First-principles data

formula	symmetry	case	theory	remark	result
TaNi2Al5	I4/mmm, tetragonal	(100) face, d_slab = 5.9 Å	DFT-PBEsol	-	density of electronic states g(E) within roughly 0.2 eV on either side of the Fermi level 0.449 states/eV per atom
LiSrAs	Pnma, orthorhombic	(010) face, d_slab = 6.7 Å	DFT-HSE06	-	electron affinity χ 1.96 eV
KAg3ZrSeS3	R3m, rhombohedral	-	DFT-r2SCAN	doubtful: the cell and its end members may not have kept one structure	mixing energy relative to KAg3ZrSe4 and KAg3ZrS4 in the P-43m structure -8.18 meV/atom
ordered W0.5Mo0.5Pt2	P4/mmm, tetragonal	(110) face, d_slab = 7.8 Å	HISS+SOC	-	E_vac − E_F 4.98 eV
InGa5N2As4	Pm, monoclinic	Sb_{As} (site 3 of 4), sublattice concentration 1/8	BEEF-vdW	doubtful: it includes the strain energy of another functional's geometry	ΔE_sub 0.73 eV
Ti4C	R-3m, rhombohedral	(10-11) face, d_slab = 10.3 Å	DFT-PBEsol	-	E_surf 2.27 J m⁻²
Ca5Zn2Al	Fmmm, orthorhombic	Al_{Zn}⁰, 32-atom supercell, referenced to the pure elements	vdW-DF3-opt2	doubtful: it includes the strain energy of another functional's geometry	E_f 0.12 eV
Cs2KVCl6	Fm-3m, cubic	Mn_{V}, sublattice concentration 1/4	DFT-r2SCAN	-	near-E_F spin polarization 100 %; net spin magnetisation per cell 9.999 μB; maximum local spin moment 4.226 μB
SrCaAg	C2/m	(110) surface, 8.1 Å film	DFT-PBEsol	-	average distance from each atom to its closest neighbor 3.044 Å; slab thickness d between the centres of the outermost atoms 7.049 Å; shortest interatomic distance 2.885 Å
SrBe2P2	I4/mmm, tetragonal	P_{Be}⁰, 25-atom supercell, referenced to the pure elements	PET-MAD-S 1.6 (machine-learned potential)	-	E_f 3.50 eV
Fe2Ni7	P-31m	(0001) surface, 6.0 Å film	DFT-PBEsol	-	net spin moment 1.12 μ_B/atom
FeCo4Pt	P6/mmm, hexagonal	(10-10) face, d_slab = 10.4 Å	DFT-HSE06	-	computed E_gap 0.00 eV
zinc-blende ZnS	-	Pd_{Zn}, sublattice concentration 1/16	SevenNet-0 (machine-learned potential)	-	ΔE_sub 1.52 eV
Ba3Si2As4	C2/c, monoclinic	(001) face, d_slab = 9.7 Å	HISS+SOC	-	electron affinity χ 2.68 eV
Ga6Al2P5As3	Pm	neutral Ga vacancy (site 3 of 6), 32-atom cell	DFT-HSE06	-	computed maximum gap around the Fermi energy 1.153 eV; computed ε(lowest unoccupied) − ε(highest occupied) 0.000 eV
Mn3FePdNi5	Pmm2, orthorhombic	-	SevenNet-l3i5 (machine-learned potential)	doubtful: it relaxed to a cell whose proportions differ from the given one's by over 8%	formation enthalpy -0.05 eV/atom